DFT results

| compound | symmetry | system | method | largest displacement of a host atom [angstrom] |
|---|---|---|---|---|
| V2Te3 | R-3c | neutral vanadium self-interstitial, simulation box of 30 atoms | r2SCAN | 0.086 |
| Y5Ni2Te | Fmmm | neutral Te_{i} defect, simulation box of 32 atoms | r2SCAN | 2.393 |
| K2NaTlI4 | P2/m | neutral O interstitial, 32-atom cell | r2SCAN | 0.535 |
| MnAu2Al | P63/mmc | neutral O_{i} defect, simulation box of 32 atoms | r2SCAN | 0.303 |